Calculated properties

r²SCAN+rVV10 with HSE06 band edges run on W3Se4S2 [P-6m2], S on W's site, site 2h at 1/3 2/3 0.32 (remark: further charges may be stable; The perfect crystal gains by a distortion that a defect or a carrier set off in another calculation, so it is probably unstable at 0 K, and these numbers are for the undistorted form) finished: number of unpaired electrons (q = +1) = 1, number of unpaired electrons (q = 0) = 0.00, number of unpaired electrons (q = -1) = 1
r²SCAN with HSE06 band edges run on Ba2Mg(BO3)2 [R-3m], oxygen vacancy (V_O) finished: number of unpaired electrons (q = +2) = 0.00, number of unpaired electrons (q = +1) = 1, number of unpaired electrons (q = 0) = 0.00, number of unpaired electrons (q = -1) = 1, number of unpaired electrons (q = -2) = 0.00